DFT results

NiC6N2H4Br2 in Pmc21, (100) surface, ending in half a plane of Br over NiC6N2H4
functional: r2SCAN+rVV10
energy of occupied surface states above the valence band maximum: 0.34 eV
tensile surface stress τ averaged over in-plane directions: 0.4 N/m

monoclinic Ba3Bi2Se6 in C2/m, #12, (010) surface plane, Ba3Bi2Se6 termination above Ba3Bi2Se6
functional: r2SCAN+rVV10
energy of occupied surface states above the valence band maximum: 0.31 eV
tensile surface stress τ averaged over in-plane directions: 0.3 N/m

tetragonal RbCuO in I4/mmm, #139, (001) surface plane, RbCuO termination above RbCuO
functional: DFT-r2SCAN
energy of occupied surface states above the valence band maximum: 0.38 eV
tensile surface stress τ averaged over in-plane directions: 0.3 N/m

triclinic RbZn2(HPO4)(PO4) in P-1, #2, (010) surface plane, O termination above ZnO
functional: DFT-r2SCAN
energy of occupied surface states above the valence band maximum: 0.42 eV
surface LUMO depth below the bulk conduction band minimum: 0.15 eV
tensile surface stress τ averaged over in-plane directions: 0.3 N/m

BaZn2V2O8 in P-3, (0001) surface, ending in O over Zn
functional: DFT-r2SCAN
energy of occupied surface states above the valence band maximum: 0.32 eV
tensile surface stress τ averaged over in-plane directions: -0.8 N/m

tetragonal Cu4SiP8 in I41/a, #88, (100) surface plane, P termination above Cu
functional: DFT-r2SCAN
energy of occupied surface states above the valence band maximum: 0.26 eV
surface LUMO depth below the bulk conduction band minimum: 0.70 eV
tensile surface stress τ averaged over in-plane directions: 0.3 N/m

monoclinic BaNi2S4 in P21/m, #11, (010) surface plane, half a layer of NiS2 termination above BaNiS2
functional: DFT-r2SCAN
energy of occupied surface states above the valence band maximum: 0.19 eV
surface LUMO depth below the bulk conduction band minimum: 0.38 eV
tensile surface stress τ averaged over in-plane directions: -0.1 N/m

hexagonal Nd(ClO4)3 in P63/m, #176, (10-11) surface plane, O (out of 4 O) termination above O (out of ClO), O (out of ClO), Cl (out of ClO), O, Cl (out of ClO), 3 O (out of 4 O) and O
functional: DFT-r2SCAN
remark: 4f levels left out
energy of occupied surface states above the valence band maximum: 0.54 eV
tensile surface stress τ averaged over in-plane directions: 0.7 N/m

spinel ZnAl2Se4, (110) surface plane, half a layer of Se termination above half a layer of Al, half a layer of Se and ZnAlSe2
functional: DFT-r2SCAN
energy of occupied surface states above the valence band maximum: 0.59 eV
tensile surface stress τ averaged over in-plane directions: 0.1 N/m

monoclinic CaMoO3 in P21/c, #14, (001) surface plane, 2 O termination above Ca
functional: r2SCAN+U
energy of occupied surface states above the valence band maximum: 0.15 eV
tensile surface stress τ averaged over in-plane directions: 0.3 N/m

CoSb2O4 in P42/m, (210) surface, ending in half a plane of Co over SbO2
functional: r2SCAN+U
energy of occupied surface states above the valence band maximum: 0.23 eV
tensile surface stress τ averaged over in-plane directions: 0.1 N/m

orthorhombic NaHgPO4 in Cmcm, #63, (100) surface plane, O termination above NaHgPO2
functional: DFT-r2SCAN
energy of occupied surface states above the valence band maximum: 0.21 eV
tensile surface stress τ averaged over in-plane directions: 0.5 N/m

Sr-åkermanite (Sr2MgSi2O7) in P-421m, #113, (001) surface plane, 2 Sr termination above 2 O
functional: DFT-r2SCAN
energy of occupied surface states above the valence band maximum: 0.15 eV
tensile surface stress τ averaged over in-plane directions: -1.3 N/m

Co2Mn3O8 in Pmn21, (110) surface, ending in O over Mn (out of MnO), O (out of MnO2), MnO (out of MnO2), O (out of MnO), O and MnO
functional: r2SCAN+U
energy of occupied surface states above the valence band maximum: 0.15 eV
surface LUMO depth below the bulk conduction band minimum: 0.41 eV
tensile surface stress τ averaged over in-plane directions: 0.4 N/m

Cs3Yb(SO4)3 in Cc, (010) surface, ending in Cs (out of CsO) over O (out of CsO) and Cs
functional: DFT-r2SCAN
energy of occupied surface states above the valence band maximum: 0.16 eV
tensile surface stress τ averaged over in-plane directions: 0.0 N/m

orthorhombic BaFeN2 in Cmce, #64, (110) surface plane, BaN termination above N
functional: DFT-r2SCAN
energy of occupied surface states above the valence band maximum: 0.11 eV
tensile surface stress τ averaged over in-plane directions: 0.1 N/m

spinel MgFe2O4, (310) surface plane, half a layer of FeO2 termination above O
functional: r2SCAN+U
energy of occupied surface states above the valence band maximum: 0.59 eV
tensile surface stress τ averaged over in-plane directions: 0.2 N/m

orthorhombic Al3O3N in Pnma, #62, (100) surface plane, half a layer of Al2O2 termination above AlON
functional: DFT-r2SCAN
energy of occupied surface states above the valence band maximum: 1.07 eV
surface LUMO depth below the bulk conduction band minimum: 1.68 eV
tensile surface stress τ averaged over in-plane directions: 0.6 N/m

ZnTa2O6 in Pbcn, (131) surface, ending in 2 O over O
functional: DFT-r2SCAN
energy of occupied surface states above the valence band maximum: 0.18 eV
tensile surface stress τ averaged over in-plane directions: 1.8 N/m

cubic ZrO2 in Fm-3m, #225, (211) surface plane, half a layer of ZrO2 termination above ZrO2
functional: DFT-r2SCAN
energy of occupied surface states above the valence band maximum: 0.17 eV
tensile surface stress τ averaged over in-plane directions: 1.1 N/m

monoclinic PrVO3 in P21/c, #14, (111) surface plane, 4 O termination above O
functional: r2SCAN+U
remark: 4f levels left out
energy of occupied surface states above the valence band maximum: 0.12 eV
tensile surface stress τ averaged over in-plane directions: 1.2 N/m

monoclinic Ta2MoO6 in C2/m, #12, (310) surface plane, Mo termination above O (out of TaO), O, O, Ta (out of TaO) and O
functional: DFT-r2SCAN
energy of occupied surface states above the valence band maximum: 0.17 eV
tensile surface stress τ averaged over in-plane directions: -1.7 N/m

hexagonal perovskite Ba3LaRu2O9, (10-10) surface plane, half a layer of Ba2La2 termination above O
functional: DFT-r2SCAN
energy of occupied surface states above the valence band maximum: 0.27 eV
tensile surface stress τ averaged over in-plane directions: 1.6 N/m

monoclinic ordered Sr0.5Ca0.5O2 in C2, #5, (100) surface plane, O termination above half a layer of O and SrCa
functional: DFT-r2SCAN
energy of occupied surface states above the valence band maximum: 1.18 eV
tensile surface stress τ averaged over in-plane directions: -1.0 N/m

tetragonal GaVO4 in I-4, #82, (100) surface plane, O termination above O and GaV
functional: DFT-r2SCAN
energy of occupied surface states above the valence band maximum: 0.42 eV
tensile surface stress τ averaged over in-plane directions: -0.1 N/m

monoclinic Ba2Ga2SiO7 in P21, #4, (001) surface plane, BaO termination above GaO
functional: DFT-r2SCAN
energy of occupied surface states above the valence band maximum: 0.50 eV
surface LUMO depth below the bulk conduction band minimum: 0.16 eV
tensile surface stress τ averaged over in-plane directions: 0.1 N/m

monoclinic ZrNbO4 in C2/m, #12, (010) surface plane, ZrNbO4 termination above ZrNbO4
functional: DFT-r2SCAN
energy of occupied surface states above the valence band maximum: 0.32 eV
tensile surface stress τ averaged over in-plane directions: 2.7 N/m

C-type Y2O3, (111) surface plane, 3 O termination above 3 O and 3 O
functional: DFT-r2SCAN
energy of occupied surface states above the valence band maximum: 0.52 eV
surface LUMO depth below the bulk conduction band minimum: 0.51 eV
tensile surface stress τ averaged over in-plane directions: 0.8 N/m

triclinic MnNbF6 in P-1, #2, (011) surface plane, half a layer of F termination above 2 F and MnNb
functional: r2SCAN+U
energy of occupied surface states above the valence band maximum: 0.29 eV
tensile surface stress τ averaged over in-plane directions: 0.1 N/m

Rb2HgSnTe4 in I-42m, (101) surface, ending in half a plane of RbSn over Te
functional: r2SCAN+rVV10
energy of occupied surface states above the valence band maximum: 0.27 eV
tensile surface stress τ averaged over in-plane directions: 0.3 N/m

GdO2 in C2/m, (11-1) surface, ending in O over O and Gd
functional: DFT-r2SCAN
energy of occupied surface states above the valence band maximum: 0.29 eV
tensile surface stress τ averaged over in-plane directions: 2.1 N/m

monoclinic KAl2Br7 in P21/c, #14, (001) surface plane, Al termination above Br
functional: r2SCAN+rVV10
energy of occupied surface states above the valence band maximum: 0.49 eV
tensile surface stress τ averaged over in-plane directions: 0.0 N/m